Calculated properties

- Co4Ni (space group I4/m), (110) face, slab thickness = 3.9 Å: PBEsol+DMFT theoretical VBM–CBM gap 0.0 eV
- Co3Si2 (space group P-3m1), Sb_Si, 1 of 12 replaced: optB86b-vdW D(E) averaged from about 0.4 eV below to about 0.4 eV above EF 0.479 states/eV per atom
- L21 NdCu2In: LDA+U magnetic moment per atom 0.9 μ_B/atom
- VRh (space group Cmmm), (100) face, slab thickness = 11.5 Å: DFT (r2SCAN) nearest-neighbor distance averaged over all atoms 2.439 Å, extent of the slab's atomic coordinates along the surface normal 10.75 Å, separation of the closest pair of atoms 2.225 Å
- Sc2Te3 (space group C2/c), (010) face, slab thickness = 12.2 Å: DFT (PBEsol) theoretical direct gap Eg,dir 0.577 eV
- Ca5ZnO6 (space group C2/m): DFT (PBEsol) bulk elastic modulus 122 GPa
- TaRuPtPd (space group Pmmm), neutral Pt-on-Ta antisite, 32-atom cell, from the pure elements: hybrid DFT (HSE06) (remark: doubtful: it includes the strain energy of another functional's geometry) defect formation enthalpy ΔHf 3.3 eV
- ZrS (space group P4/nmm), Fe_Zr, 1 of 16 replaced: SCAN+rVV10 (remark: doubtful: the cells may differ in a second way, such as a distortion that only some of them made, so their differences needn't come from the stated change) D(E) averaged from about 0.4 eV below to about 0.4 eV above EF 0.475 states/eV per atom
- Ba2SnTe3 (space group C2/c): HISS theoretical VBM–CBM gap 2.4 eV
- Ti3Sn (space group Pm-3m), Sc_Ti, 1 of 24 replaced: MACE-MPA-0 (machine-learned potential) ΔE_sub 0.0 eV
- beta-Nb2C (space group P-31m), Rh_Nb, 1 of 18 replaced: DFT-LDA D(E) averaged from about 0.4 eV below to about 0.4 eV above EF 0.482 states/eV per atom
- Ba6Ga2O (space group P21/c), La_Ba (site 1 of 3), 1 of 24 replaced: r2SCAN+SOC D(E) averaged from about 0.4 eV below to about 0.4 eV above EF 0.855 states/eV per atom
- Zr3RuRh2 (space group P4/mmm): optB86b-vdW D(E) averaged from about 0.4 eV below to about 0.4 eV above EF 0.820 states/eV per atom
- Sn6Te3Se2 (space group C2/m): PET-OMAD-S (machine-learned potential) enthalpy of formation -0.2 eV per atom
- GaO (space group Immm), (010) surface, 7.9 Å film: HISS conduction band minimum below the vacuum level 2.4 eV
- YbF3 (space group Pnma), (010) face, slab thickness = 6.8 Å: DFT (r2SCAN) surface energy γ 0.6 J m-2
- TaNb4Cu4Si4 (space group I4/m), neutral Si vacancy, 26-atom cell: r2SCAN+D3(BJ)-ATM D(E) averaged from about 0.4 eV below to about 0.4 eV above EF 0.413 states/eV per atom
- Zr6MoRh (space group I4/mmm), (100) face, slab thickness = 11.6 Å: WC electron work function 3.5 eV
- PtAg7 (space group Fm-3m), neutral Ag vacancy (next to 10 Ag and 2 Pt), 32-atom cell, Pt-rich: DFT (r2SCAN) defect formation enthalpy ΔHf 1.0 eV
- Eu4Zn7CuGa8 (space group I-42m): PET-OMat-S (machine-learned potential) (remark: not the ground state) bulk elastic modulus 56 GPa
- In3Ga3P2Sb3As (space group P1): DFT (PBEsol) enthalpy of formation -0.1 eV per atom
- Ta3V2C5 (space group C2/m): hybrid DFT (HSE06) D(E) averaged from about 0.4 eV below to about 0.4 eV above EF 0.233 states/eV per atom
- RhCo2Pt, (100) film, about 7 Å thick, with Al for the outermost Co: HISS theoretical VBM–CBM gap 0.0 eV
- AgBS2 (space group C2/c): DFT (PBEsol) enthalpy of formation -0.3 eV per atom